Computed values

compound & case & functional & density of states within about 0.2 eV of the Fermi level [states/eV per atom] \\
\hline
rutile-type RuO2 & at 1.5 GPa & WC & 0.551 \\